DFT results

We ran HSEsol+SOC on a (001) slab of MgScNi (about 8 Å thick (on the ordered crystal's own axes), with Zn for the outermost Mg) and found that its work function is 3.54 eV.